{"compound": "non-crystalline In–Ga–Zn oxide with [In]:[Ga]:[Zn] = 3:1:1", "system": "Ga atom (neighbours O at 1.86, 1.96, 1.97 and 2.31 Å; H at 1.55 Å; nearest metal Zn at 2.84 Å; 1.55 Å from the defect) at an O vacancy holding two H (charge 0; as two H on metals; the missing O was bonded to 1 In and 2 Ga; nearest metals Ga at 2.0 Å, Ga at 2.2 Å, In at 2.7 Å, In at 3.4 Å and In at 3.6 Å)", "method": "LAK on r2SCAN geometries", "remark": "such values missed their lab check; a learned potential made the glass", "quadrupole coupling C_Q of ⁷¹Ga [MHz]": -35.4, "field-gradient asymmetry η": 0.35}